tetragonal hafnium manganese boride (Hf2MnB2) (P4/mbm), Cu atom occupying a Mn lattice site, 1 out of 6
functional: optB88-vdW
D(E) averaged from about 0.4 eV below to about 0.4 eV above EF: 0.458 states/eV per atom

monoclinic Sc5GeS5 (C2/m)
functional: r²SCAN+D3(BJ)-ATM
D(E) averaged from about 0.4 eV below to about 0.4 eV above EF: 0.214 states/eV per atom

triclinic tantalum vanadium carbide (Ta7VC8) (P-1)
functional: r²SCAN+SOC
D(E) averaged from about 0.4 eV below to about 0.4 eV above EF: 0.341 states/eV per atom

tetragonal La-Al compound LaAl4 (I4/mmm), neutral interstitial B atom, supercell size: 25 atoms
functional: r²SCAN+rVV10
D(E) averaged from about 0.4 eV below to about 0.4 eV above EF: 0.407 states/eV per atom

CaLa2Ag6 (P6/mmm)
functional: HISS
D(E) averaged from about 0.4 eV below to about 0.4 eV above EF: 0.551 states/eV per atom

cubic Zr-Mo-Rh compound Zr2MoRh (Fm-3m)
functional: optB86b-vdW
remark: doubtful
D(E) averaged from about 0.4 eV below to about 0.4 eV above EF: 0.869 states/eV per atom

Al4Ti2C5 (R-3m), neutral Ti vacancy, 33-atom cell
functional: r²SCAN
D(E) averaged from about 0.4 eV below to about 0.4 eV above EF: 0.316 states/eV per atom

monoclinic Zr-Ti-Mn compound ZrTi4Mn (C2/m), Ta atom occupying a Zr lattice site, doped with 25% tantalum
functional: HSE06
D(E) averaged from about 0.4 eV below to about 0.4 eV above EF: 0.561 states/eV per atom

Ti5Si (Cmmm), Mn substituting for Ti (site 1 of 3), 1 in 30
functional: HISS
D(E) averaged from about 0.4 eV below to about 0.4 eV above EF: 0.684 states/eV per atom

trigonal Mg-In-Sn compound Mg7In4Sn (P-3m1), neutral Mg-on-In antisite (site 1 of 2), supercell size: 48 atoms
functional: HSEsol
D(E) averaged from about 0.4 eV below to about 0.4 eV above EF: 0.297 states/eV per atom

MgLaSn (P4/nmm)
functional: HSE06
D(E) averaged from about 0.4 eV below to about 0.4 eV above EF: 0.599 states/eV per atom

rhombohedral calcium scandium sulfide (CaScS2) (R-3m), Mg atom occupying a Ca lattice site, 1 out of 7
functional: r²SCAN
D(E) averaged from about 0.4 eV below to about 0.4 eV above EF: 0.420 states/eV per atom